Calculated properties

Ti2Ag3 (space group C2/m) | r²SCAN+rVV10 | density of states within about 0.2 eV of the Fermi level: 0.702 states/eV per atom | spin polarisation near the Fermi level: 13.06 % | largest spin moment on one atom: 1.328 μB
Y2Au2Sn (space group Immm) | HSE06 | energy of formation: -0.81 eV/atom